{"formula": "TaCo3", "sg": "Pmma", "xc": "DFT-r2SCAN", "remark": "the magnetic order is undecided", "largest atom-resolved magnetic moment [μ_B]": 1.89, "magnetization [T]": 1.06, "Fermi-level spin polarization magnitude [%]": 22, "energy of the lowest non-ferromagnetic order relative to the ferromagnetic state [meV per magnetic atom]": 1}
{"formula": "WB6", "sg": "P63/mmc", "xc": "DFT-r2SCAN", "total magnetic moment per atom [μ_B/atom]": 0.00}
{"formula": "rhombohedral Na₃PbSe", "sg": "R3̄m", "xc": "r2SCAN+rVV10", "ΔE_f [eV per atom]": -0.81}
{"formula": "monoclinic ordered Ba₀.₃₇₅Sr₀.₆₂₅Si₂", "sg": "Pm", "case": "start: r²SCAN", "xc": "G0W0 from r2SCAN", "minimum over k of E_c(k) − E_v(k) in r2SCAN-based G0W0 [eV]": 1.53, "ΔE_g (direct minus fundamental, G0W0 from r²SCAN) [eV]": 0.15}
{"formula": "monoclinic MnScO₃", "sg": "Cm", "xc": "DFT-r2SCAN", "volumetric mass density [g/cm^3]": 4.42, "atomization energy per atom [eV per atom]": 6.11, "lab value": "MnScO3 (hexagonal, LuMnO3 type, P63cm): density = 4.48 g/cm³ (X-ray)"}
{"formula": "La3Mn2C3", "sg": "I4/mmm", "xc": "DFT-r2SCAN", "ΔE_f [eV per atom]": -0.10}
{"formula": "orthorhombic ZnCr₂ZrSe₆", "sg": "Imma", "xc": "r2SCAN+rVV10", "total magnetic moment per atom [μ_B/atom]": 0.30}
{"formula": "orthorhombic FeAlSb", "sg": "Ima2", "xc": "r2SCAN+rVV10", "calculated E_gap [eV]": 0.00}
{"formula": "tetragonal ZrWO₅", "sg": "P4/nmm", "xc": "r2SCAN+rVV10", "calculated E_gap [eV]": 2.60}
{"formula": "monoclinic Zr₂SnS₆", "sg": "C2/m", "xc": "r2SCAN+rVV10", "volumetric mass density [g/cm^3]": 4.02, "signed distance to the hull of all other phases (positive above) [meV/atom]": 64, "atomization energy per atom [eV per atom]": 5.07}
{"formula": "orthorhombic TiFeSi", "sg": "Pnma", "case": "double counting: fixed, bands: pbesol, kelvin: 600", "xc": "PBEsol+DMFT at 600 K with a fixed double counting, paramagnetic", "DMFT bandgap E_g in the PM phase [eV]": 0.0, "DFT+DMFT mass enhancement factor": 2.30, "linear specific-heat coefficient γ (DMFT, per f.u.) [mJ/(mol K²)]": 28.3, "maximum persistent local magnetic moment along one axis in the paramagnetic state (DMFT) [μ_B]": 1.10, "largest unscreened (instantaneous) local moment along one axis within DMFT [μ_B]": 1.97}
{"formula": "trigonal BaMnO₂", "sg": "P3₁21", "xc": "r2SCAN+U", "mean atomic volume [Å³/atom]": 17.5}
{"formula": "CaCuNiTe3", "sg": "Pm", "xc": "DFT-r2SCAN", "volumetric mass density [g/cm^3]": 5.55, "signed distance to the hull of all other phases (positive above) [meV/atom]": 82, "atomization energy per atom [eV per atom]": 3.58, "DOS at the Fermi level [per eV per atom]": 0.39}
{"formula": "tetragonal AlRuO₄", "sg": "I4₁md", "case": "transition: Néel", "xc": "HSE06 fit to orders", "Néel temperature in the mean-field approximation from a fit to HSE06 energies of magnetic configurations [K]": 279, "Curie-Weiss temperature from HSE06 energy mapping [K]": -456, "magnon bandwidth from HSE06 energy mapping [meV]": 44, "magnon velocity from HSE06 energy mapping [km s⁻¹]": 13.3}
{"formula": "cubic NaCuO₂", "sg": "Fd3̄m", "xc": "DFT-HSE06", "ΔE_f [eV per atom]": -0.85}
{"formula": "triclinic ZnScNb₂N₅", "sg": "P1̄", "xc": "DFT-r2SCAN", "volumetric mass density [g/cm^3]": 5.71, "signed distance to the hull of all other phases (positive above) [meV/atom]": 138, "atomization energy per atom [eV per atom]": 5.76, "DOS at the Fermi level [per eV per atom]": 0.12}
{"formula": "triclinic SrCuAsF₇", "sg": "P1̄", "xc": "DFT-r2SCAN", "ΔE_f [eV per atom]": -2.70}
{"formula": "tetragonal Ta₂Si", "sg": "I4/mcm", "xc": "DFT-r2SCAN", "mean atomic volume [Å³/atom]": 16.0}
{"formula": "monoclinic Ta₄Si", "sg": "P2/c", "xc": "DFT-r2SCAN", "volumetric mass density [g/cm^3]": 14.55, "signed distance to the hull of all other phases (positive above) [meV/atom]": 56, "atomization energy per atom [eV per atom]": 7.63, "DOS at the Fermi level [per eV per atom]": 0.63}
{"formula": "cubic Cu₃Fe₂O₆", "sg": "Im3̄m", "xc": "r2SCAN+U", "largest atom-resolved magnetic moment [μ_B]": 4.02, "magnetization [T]": 0.00, "energy of the lowest non-ferromagnetic order relative to the ferromagnetic state [meV per magnetic atom]": -51}
{"formula": "tetragonal TiRu₂O₆", "sg": "P4₂/mnm", "xc": "DFT-r2SCAN", "volumetric mass density [g/cm^3]": 6.05, "signed distance to the hull of all other phases (positive above) [meV/atom]": 41, "atomization energy per atom [eV per atom]": 5.68}
{"formula": "monoclinic Y₄O₅", "sg": "P2", "xc": "DFT-r2SCAN", "ΔE_f [eV per atom]": -3.53}
{"formula": "orthorhombic Nb₂Cu₂B", "sg": "Cmcm", "xc": "DFT-r2SCAN", "mean atomic volume [Å³/atom]": 13.1}
{"formula": "cubic Zr₂MoAl", "sg": "Fm3̄m", "xc": "DFT-r2SCAN", "ΔE_f [eV per atom]": -0.26}